With hybrid DFT (HSE06), we obtain for I-42d CuAlTe2(001) on I-42d ZnSnSb2(100) (remark: not checked against measurements) a barrier height for holes going from CuAlTe2 to ZnSnSb2 of -0.32 eV and a barrier height for electrons going from ZnSnSb2 to CuAlTe2 of 1.43 eV.
With r2SCAN+rVV10, we obtain for I-42d MgGeP2(110) on I-42d AgGaS2(110), fit 2 (remark: this method missed its lab check) a barrier height for holes going from MgGeP2 to AgGaS2 of 0.36 eV and a barrier height for electrons going from AgGaS2 to MgGeP2 of 0.47 eV.
With r2SCAN+rVV10 with HSE06 band edges, we obtain for HfSe3 (001) [P21/m] grown on Th3N4 (01-15) [R-3m] a barrier height for holes going from HfSe3 to Th3N4 of 0.01 eV and a barrier height for electrons going from Th3N4 to HfSe3 of -1.40 eV.
Calculations on HfZrO4 (001) [P-1] [baddeleyite (001)] grown on SrCaGe (001) [Pnma] with r2SCAN+rVV10 with HSE06 band edges yield a barrier height for holes going from HfZrO4 to SrCaGe of -4.07 eV and a barrier height for electrons going from SrCaGe to HfZrO4 of 0.44 eV.
Calculations on CdSnAs2 (110) [I-42d] grown on InGaAs2 (100) [P-4m2] [zincblende (110)] with r2SCAN+rVV10 (remark: not checked against measurements) yield a barrier height for holes going from CdSnAs2 to InGaAs2 of -0.07 eV and a barrier height for electrons going from InGaAs2 to CdSnAs2 of -0.30 eV.
Calculations on ZnSnAs2 (100) [I-42d] grown on GaAs (100) [F-43m], lattice match 2 with r2SCAN+rVV10 (remark: not checked against measurements) yield a barrier height for holes going from ZnSnAs2 to GaAs of 0.11 eV and a barrier height for electrons going from GaAs to ZnSnAs2 of -0.53 eV.
With r2SCAN+rVV10 with dielectric-dependent hybrid r2SCAN band edges, we obtain for I-42d CdSnAs2(100) on F-43m CdS(100), fit 2 (remark: not checked against measurements) a barrier height for holes going from CdSnAs2 to CdS of 1.40 eV and a barrier height for electrons going from CdS to CdSnAs2 of -1.02 eV.
With r2SCAN+rVV10 with HSE06 band edges, we obtain for MoTe2 (0001) [P63/mmc] grown on Al2TiO5 (010) [Cmcm] a barrier height for holes going from MoTe2 to Al2TiO5 of 3.56 eV and a barrier height for electrons going from Al2TiO5 to MoTe2 of 0.04 eV.